compound	symmetry	functional	average first-shell bond length around the Cs site [Å]
Cs4H4TeS3	Cm	hybrid DFT (HSE06)	3.401